Computed values

## alpha-Al₂O₃, Cl interstitial defect (Clᵢ)
r2SCAN with HSE06 band edges results
remark: a lower state may be missing; the guest may have taken a host atom's site
E_ZPL (electron capture, initial charge 0): 4.50 eV
lattice reorganization energy λ (e⁻ capture, initial q = 0): 2.64 eV
mean phonon energy ħω for electron capture at q = 0: 86 meV
Huang–Rhys factor S (lower bound, electron capture, q = 0): 30.7
classical activation energy for non-radiative electron capture by a centre of charge 0: 0.33 eV
full width at half maximum of the emission band at 300 K for electron capture at charge 0: 1.16 eV

## La-doped wurtzite Al₀.₆₇Sc₀.₃₃N with La on 4.17% of cation sites, zero stress, single Al₃₀Sc₁₆La₂N₄₈ SQS, lowest-energy unconstrained switching path found, 48 f.u. reversed
DFT-LDA results
remark: not checked against measurements
polarization switching barrier: 62.6 meV per formula unit

## reaction NH* + O* → OH* + N* on Sc/Si-terminated ScSi(010) (axes c < a < b)
harmonic transition-state theory on optB88-vdW//rev-vdW-DF2 results
remark: the same calculation in rev-vdW-DF2 missed its lab check on barriers; the program warned about an electronic state; a lower minimum lies just before the saddle
log10 of the forward rate constant in s⁻¹ at 200 °C, per site at unit coverages: 11.0
log10 of the forward rate constant in s⁻¹ at 300 °C, per site at unit coverages: 11.5
log10 of the forward rate constant in s⁻¹ at 400 °C, per site at unit coverages: 11.8

## β-Si3N4(0001) with 6.0 NH2 and 6.0 NH per nm², reaction N-H* + SiMe3(NHSiMe3) → N-SiMe2(NHSiMe3)* + CH4 (first ligand exchange), 1.50 nm² cell
rev-vdW-DF2//r2SCAN+rVV10 results
remark: r2SCAN+rVV10 missed its lab check on barriers
ΔE‡ relative to the adsorbed reactants: 2.31 eV
E(TS) − E(separated reactants): 1.76 eV
reverse barrier height measured from the adsorbed product state: 3.15 eV
overall barrier for reaction and desorption, taken as the largest uphill energy difference from any earlier to any later state: 2.31 eV

## a-SiO₂ (4.1 OH/nm²), band of the O-H stretch of hydrogen-bonded OH bonded to Si (the highest in wavenumber of 3 such; one mode per cell) at the reacting site after the step O-H* + SiMe3(NMe2) → O-SiMe2(NMe2)* + CH4, 1.5 nm² per periodic cell
r2SCAN+rVV10 results
remark: one small patch, and a learned potential made the glass; noisy force constants; the product may have lower forms
Cartesian harmonic force constant k coupling the two atoms along their bond: 39.8 eV/Å²

## amorphous In-Ga-Zn oxide (In:Ga:Zn = 1:3:2), O atom (bonded to 3 Ga at 1.86 to 1.93 Å), defect-free, quenched sample 4
HSE06 on r2SCAN geometries results
remark: such values missed their lab check; a learned potential made the glass
¹⁷O C_Q: 6.07 MHz

## Cl on the Al site at the (112)[1-10] symmetric tilt grain boundary in θ-CuAl₂, substitutional at the most compressed Al site, one solute per 0.83 nm²
r2SCAN meta-GGA results
remark: not checked against measurements
segregation energy relative to a substitutional site in bulk CuAl₂ (negative = favorable segregation): 0.62 eV

## hydroxylated (-111) surface of monoclinic ZrO₂, with 4.5 bridging OH groups per nm², reaction O-H* + hexyne → O-(hexyne·H)* (hexyne = 3-hexyne), 10 Pa gas pressure, 1.33 nm² cell
transition-state theory on rev-vdW-DF2//r2SCAN+rVV10 results
remark: this method missed its lab check on sticking probabilities; a lower path may exist
Arrhenius activation energy of the reaction from the adsorbed state at 250 °C: 1.08 eV
log10[k(250 °C)/s⁻¹] for the adsorbed precursor state reacting: 1.6
common logarithm of the rate coefficient for the reverse process (per second) at 250 °C: -0.2
log10 of forward reaction events per site per second at 250 °C, disregarding the reverse reaction: -5.6

## wurtzite GaN, 180° domain wall, (31-40) wall plane, stepped IDB* (a kink each 3½ cells), propagating through movement of those kinks, under +4% c-plane biaxial strain
HSE06 on r2SCAN+rVV10 geometries results
remark: not checked against measurements; small changes of the gap are unreliable
theoretical band gap Eg (of a single domain, on the supercell's k-mesh): 2.7 eV
theoretical band gap Eg (with the walls, on the supercell's k-mesh): 2.6 eV
ΔE_VBM relative to a single domain: 0.03 eV
conduction-band edge shift relative to a single domain: 0.00 eV

## the gas-phase dissociation BMe2(AsH3)⁺ → BMe2⁺ + AsH3
ωB97M-V//ωB97X-D3(BJ) results
remark: not checked against measurements
dissociation energy at 0 K: 1.04 eV

## gas-phase dissociative electron attachment e⁻ + AlMe3(NMe3) → AlMe3⁻ + NMe3
PBE0-D3(BJ)//ωB97X-D3(BJ) results
remark: not checked against measurements
thermodynamic threshold (T = 0 K): 1.14 eV

## low-density amorphous structure of InGaZnO₄ at 5.53 grams per cubic centimetre, In atom (bonded to 5 O and 1 H; to 5 O without the defect; 2.30 Å from the defect) at interstitial H (charge -1; as H on metal; nearest metals In at 1.8 Å, In at 2.3 Å, Ga at 3.2 Å, Zn at 3.5 Å and Ga at 3.5 Å)
HSE06 on r2SCAN geometries results
remark: such values missed their lab check, which had only other elements; a learned potential made the glass; usually not the lowest form at this charge
¹¹⁵In quadrupolar coupling constant C_Q: 268 MHz

## initially bare W(110), then modified (added F: 4.7 per nm²), recoil ejection of F from the surface, kick along the outward normal to the F atom, which has 2 F-W bonds to the surface and is outermost, 0.85 nm² cell at 0 K
r2SCAN molecular dynamics results
remark: this method missed its lab check on differences between elements' cohesive energies; the fragment may still share charge with the slab where its flight was stopped; may be off, as the trajectory didn't conserve energy well
minimum recoil kinetic energy needed to escape the surface: 5.53 eV
threshold recoil energy as a multiple of the removal energy without relaxation: 1.02

## CHC* dissociation into CH* and C* on Mo(110) with 6.2 preadsorbed O atoms per nm², slab cell with a surface area of 1.12 nm²
r2SCAN+rVV10//rev-vdW-DF2 results
remark: not checked against measurements; the layer rearranges into a higher form than its reference, and a lower one may exist
ΔEr (each adsorbed species calculated separately): -0.33 eV

## w-AlN(0001) capacitor with LaO-terminated LaNiO₃(001) electrodes under short-circuit boundary conditions, 8 cation planes thick, cubic perovskite LaNiO3 strained to fit the film, abrupt single-domain model, at the interface that the polarization points toward
r2SCAN+rVV10 results
remark: not checked against measurements; an electrode reconstructed
d(outermost film cations–first electrode plane): 2.68 Å
intralayer buckling of the electrode's 1st layer: 1.53 Å
total Bader charge in the interface-side half of the electrode slab: -4.35 e/nm²
mean N Bader charge (outermost N sites of the film): -2.40 e
maximum height of the film's N atoms above its outermost cation plane: -0.36 Å

## InAl₇N₈ (indium aluminum nitride) (Cm, no. 8), Co interstitial defect (Coᵢ), alloy with an ordered atomic arrangement
r2SCAN with HSE06 band edges results
remark: a lower state may be missing; a further charge may be stable
highest thermodynamically stable charge state: 3 e
lowest stable charge state: -1 e

## bare AlN (10-10) substrate, C atom (in C4H12NSi; bonded to 3 H and N; one of 2 alike) of reacted SiMe3(NMe2) (split into C4H12NSi (on Al and N) and CH3 (on Al)), surface concentration Γ = 1.08 nm⁻²
r2SCAN on r2SCAN+rVV10 geometries results
remark: other products may be lower
Bader effective charge of carbon in the ground state: 0.27 e
Q_Bader of C (final state, incl. core-hole charge): -0.81 e
increase in the adsorbate's Bader electron population with the core hole (an overestimate of the charge transfer): 0.15

## gaseous Ru(PhEt)(chd), name: (1,3-cyclohexadiene)(ethylbenzene)ruthenium
ωB97M-V//ωB97X-D3(BJ) results
remark: not checked against measurements
vertical ionization potential: 6.69 eV
adiabatic ionization potential: 6.06 eV

## CC(CF₃)O adsorbate on Ir(111)
r2SCAN+rVV10//rev-vdW-DF2 results
remark: the same calculation in rev-vdW-DF2 missed its lab check
E_form using CH₄, H₂O, HF and H₂ gases as references: 5.34 eV

## elementary step Ti(NH₂)I₄* → Ti(NH)I₄* + H* at the N/Ti-terminated (100) surface of TiN
rev-vdW-DF2 results
remark: this method missed its lab check
energy barrier for the surface reaction from the adsorbed initial state: 1.20 eV

## the reactant complex of the gas-phase ligand exchange AlH(CH3)2 + AlI3 → AlH(CH3)I + Al(CH3)I2, singlet
ωB97X-D3(BJ) results
S − ΣS(free reactants) at 298 K, 1 bar: -171.2 J/(mol K)
length of the additional Al–Al bond between the two reactants: 2.84 Å
additional inter-reactant Al–Al bond order (Mayer): 0.20
H–Al bond length (additional bond between the reactants): 1.67 Å
Mayer bond index of the additional H–Al bond joining the two reactants: 0.53
Σq_Hirshfeld (atoms of reactant 1): 0.01 e

## the reaction SiH3CH3* → SiH2CH3* + H* on Si-terminated IrSi(011) (axes b < a < c)
optB88-vdW//rev-vdW-DF2 results
remark: not checked against measurements
ΔEr (each adsorbed species calculated separately): -1.32 eV

## Ruddlesden-Popper Sr4Ti3O10, (001) film at -1% biaxial strain, space group Cmce, the ideal Ruddlesden-Popper cell's axes a ≤ b, single domain at 0 K and fixed strain
DFT-LDA results
remark: the same calculation in r2SCAN+rVV10 missed its lab check
minimum eigenvalue of the total (electronic + ionic) dielectric tensor: 40.0
middle eigenvalue of the static dielectric tensor: 103
largest principal component of the total (electronic + ionic) static dielectric tensor: 106

## diamond cubic Si (Fd-3m), interstitial Os, charge +1, spin 1/2, about D2d symmetry
HSE06 hybrid DFT results
remark: sensitive to the k-mesh
spin population summed over all Os atoms: 0.46 electrons
spin population summed over all Si atoms: 0.54 electrons